| crystal | case | functional | remark | E_sub (I from HI(g) − ½H₂(g), Si to Si(s)) [eV] |
|---|---|---|---|---|
| iodine substituting for a single silicon atom 3.1 Å beneath the nickel-terminated (100) surface of delta-Ni₂Si | axes b < a < c | BEEF-vdW on rescaled rev-vdW-DF2 geometries | the same calculation in rev-vdW-DF2 missed its lab check on pure metals; the clean slab may be magnetic; metastable, as a structure with a displaced host atom lies lower | 4.08 |